When the reaction O-Zr(NEtMe)3* + NH2 → O-Zr(NEtMe)2(NMeCHMe)* + NH3 (hydrogen abstraction by a radical; following O-H* + Zr(NEtMe)4 → O-Zr(NEtMe)3* + HNEtMe; the grafted Zr is bonded to one O and one OH of the surface) on α-cristobalite SiO2(101) with 4.9 single silanols per nm² (1.63 nm² cell) is calculated with r2SCAN+rVV10, the calculated thin-slab band gap with surface states for the starting surface is 3.58 eV and the calculated electronic gap of the thin slab model with its surface states following the reaction and release of any volatile product is 1.77 eV.